Compound & System & Theory & Remark & Result \\
\hline
substitutional Zr on the Mo site in amorphous MoN & mean value over the sites sampled & RPBE on r²SCAN geometries & not checked against measurements; a learned potential made the glass; the glass settled further at some sites & substitution energy (against bulk Zr and bulk Mo) -1.82 eV \\
N-terminated ε-TaN(10-11) with one Ta atom 3.3 Å below the surface replaced by I & - & BEEF-vdW on rescaled rev-vdW-DF2 geometries & the same calculation in rev-vdW-DF2 missed its lab check on pure metals & substitution energy (I taken from gaseous HI minus ½ H2, Ta returned to solid Ta) 7.57 eV \\
single Rh_Si defect 0.4 Å beneath the Si-terminated NbSi2(10-12) surface & - & rev-vdW-DF2 & this method missed its lab check on pure metals & substitution energy (Rh taken from solid Rh, Si returned to solid Si) 0.84 eV; segregation energy (from the like site 4.1 Å deep, negative if this site is favored) -0.53 eV \\
I in place of one Ni atom 1.7 Å below the ferromagnetic Ni(100) surface & - & r²SCAN+rVV10 on rescaled rev-vdW-DF2 geometries & the same calculation in rev-vdW-DF2 missed its lab check on pure metals; a host atom moved far off its site; metastable, as the impurity lies over 1 eV lower away from the site & substitution energy (I taken from gaseous HI minus ½ H2, Ni returned to ferromagnetic solid Ni) 2.58 eV; segregation energy (from the like site 5.2 Å deep, negative if this site is favored) -0.04 eV \\
substitutional Ir at a site 2.3 Å below the Pt(111) surface & - & r²SCAN+rVV10 on rescaled rev-vdW-DF2 geometries & the same calculation in rev-vdW-DF2 missed its lab check on pure metals & substitution energy (Ir taken from solid Ir, Pt returned to solid Pt) 0.26 eV; segregation energy (from the like site 4.6 Å deep, negative if this site is favored) 0.04 eV \\
Mg on Zr's site in amorphous Ru50Zr50 & mean over sites & DFT (r2SCAN) & not checked against measurements; a learned potential made the glass; only 1 site gave a value & substitution energy (against bulk Mg and bulk Zr) 1.16 eV \\
Sn substituted for one Si atom 0.6 Å below the Si-terminated hexagonal MoSi2(10-11) surface & - & RPBE on rescaled rev-vdW-DF2 geometries & the same calculation in rev-vdW-DF2 missed its lab check on pure metals & substitution energy (Sn taken from solid α-Sn, Si returned to solid Si) -0.02 eV; segregation energy (from the like site 4.5 Å deep, negative if this site is favored) -2.18 eV \\
single Rh_Al defect 2.8 Å beneath the Al-terminated RuAl(100) surface & - & r²SCAN+rVV10 on rescaled rev-vdW-DF2 geometries & the same calculation in rev-vdW-DF2 missed its lab check on pure metals & substitution energy (Rh taken from solid Rh, Al returned to solid Al) 2.22 eV; segregation energy (from the like site 5.8 Å deep, negative if this site is favored) -0.16 eV \\
Li on Ir's site in amorphous Ir45Ta55 & mean over sites & DFT (r2SCAN) & not checked against measurements; a learned potential made the glass; only 2 sites gave a value & substitution energy (against bulk Li and bulk Ir) 1.27 eV \\
Pd occupying a single Si vacancy 3.5 Å below the δ-Ni2Si(100) surface with Ni termination & b < a < c setting & rev-vdW-DF2 & this method missed its lab check on pure metals; the clean slab may be magnetic & substitution energy (Pd taken from solid Pd, Si returned to solid Si) 2.18 eV \\
single Pt_Si substitution in the top atomic plane of the Si-terminated (021) surface of C49-TiSi2 & lattice parameters a < c < b & rev-vdW-DF2 & this method missed its lab check on pure metals; the real surface would probably be partly covered by its own adatoms & substitution energy (Pt taken from solid Pt, Si returned to solid Si) -0.02 eV; segregation energy (from the like site 5.4 Å deep, negative if this site is favored) -0.41 eV \\
single Ir_Si defect 1.9 Å beneath the Si-terminated TaSi2(10-12) surface & - & r²SCAN+rVV10 on rescaled rev-vdW-DF2 geometries & the same calculation in rev-vdW-DF2 missed its lab check on pure metals & substitution energy (Ir taken from solid Ir, Si returned to solid Si) 0.79 eV; segregation energy (from the like site 4.2 Å deep, negative if this site is favored) -0.55 eV \\
Si-terminated ZrSi2(021) slab with one Rh atom substituted for Si in its uppermost atomic plane & lattice parameters c < a < b & BEEF-vdW on rescaled rev-vdW-DF2 geometries & the same calculation in rev-vdW-DF2 missed its lab check on pure metals & substitution energy (Rh taken from solid Rh, Si returned to solid Si) 0.31 eV; segregation energy (from the like site 5.6 Å deep, negative if this site is favored) -0.65 eV \\
substitutional Ta at a site 5.2 Å below the Mo(111) surface & - & rev-vdW-DF2 & this method missed its lab check on pure metals & substitution energy (Ta taken from solid Ta, Mo returned to solid Mo) -0.36 eV \\
Pt in place of one Ti atom 0.8 Å below the Si/Ti-terminated TiSi(210) surface & axes b < c < a & r²SCAN+rVV10 on rescaled rev-vdW-DF2 geometries & the same calculation in rev-vdW-DF2 missed its lab check on pure metals & substitution energy (Pt taken from solid Pt, Ti returned to solid Ti) 0.75 eV; segregation energy (from the like site 5.1 Å deep, negative if this site is favored) -1.13 eV \\
substitutional Bi on the W site in amorphous W64B20N16 & mean value over the sites sampled & DFT (r2SCAN) & not checked against measurements; a learned potential made the glass & substitution energy (against bulk Bi and bulk W) 4.38 eV \\
Rh in place of one Al atom 4.3 Å below the Al/Rh-terminated RhAl(110) surface & - & r²SCAN+rVV10 on rescaled rev-vdW-DF2 geometries & the same calculation in rev-vdW-DF2 missed its lab check on pure metals & substitution energy (Rh taken from solid Rh, Al returned to solid Al) 3.37 eV \\
substitutional B on the Zr site in amorphous Ni50Zr50 & mean value over the sites sampled & DFT (r2SCAN) & not checked against measurements; a learned potential made the glass; only 2 sites gave a value & substitution energy (against bulk B and bulk Zr) 0.11 eV \\
Zn on W's site in amorphous W64B20N16 & mean over sites & DFT (r2SCAN) & not checked against measurements; a learned potential made the glass & substitution energy (against bulk Zn and bulk W) 0.96 eV \\
substitutional Ge on the Ti site in amorphous TiSi & mean value over the sites sampled & PBEsol on r²SCAN geometries & not checked against measurements; a learned potential made the glass & substitution energy (against bulk Ge and bulk Ti) 1.33 eV \\
substitutional Ge on the Ru site in amorphous Ru50Zr50 & mean value over the sites sampled & DFT (r2SCAN) & not checked against measurements; a learned potential made the glass & substitution energy (against bulk Ge and bulk Ru) -0.85 eV \\
H in place of one Mo atom 4.1 Å below the Si-terminated Mo3Si(110) surface & H sits at the side of the vacancy, whose formation is included & rev-vdW-DF2 & this method missed its lab check on pure metals & substitution energy (H taken from gaseous ½ H2, Mo returned to solid Mo) 2.08 eV \\
substitutional Ir at a site 5.2 Å below the Rh(110) surface & - & r²SCAN+rVV10 on rescaled rev-vdW-DF2 geometries & the same calculation in rev-vdW-DF2 missed its lab check on pure metals & substitution energy (Ir taken from solid Ir, Rh returned to solid Rh) -0.06 eV \\
Si/Ti-terminated Ti5Si3(0001) with one Ti atom 5.1 Å below the surface replaced by Rh & - & r²SCAN+rVV10 on rescaled rev-vdW-DF2 geometries & the same calculation in rev-vdW-DF2 missed its lab check on pure metals; the slab may have a lower magnetic state & substitution energy (Rh taken from solid Rh, Ti returned to solid Ti) 0.51 eV \\